Calculated properties

LaSc2NS2 in P-3m1
functional: MACE-MPA-0 (machine-learned potential)
bulk modulus: 97 GPa

rhombohedral Zn2SeTe in R3m, rhombohedral
functional: DFT-PBEsol
lowest zone-center optical phonon frequency (negative if imaginary): 44.92 cm⁻¹
average lattice thermal conductivity at 300 K: 11.59 W m⁻¹ K⁻¹
lattice thermal conductivity κ⊥ (normal to c) at 300 K: 11.74 W m⁻¹ K⁻¹
c-axis component of the lattice thermal conductivity tensor at 300 K: 11.28 W m⁻¹ K⁻¹
mean κ_lat of the monoisotopic crystal at T = 300 K: 12.06 W m⁻¹ K⁻¹

tetragonal CrFeIr2 in I-4m2, tetragonal
functional: PBEsol+DMFT
calculated bandgap: 0.0 eV

tetragonal Rb6Au4BrCl in I4/mmm, tetragonal
functional: PBEsol+D3
calculated bandgap: 0.5 eV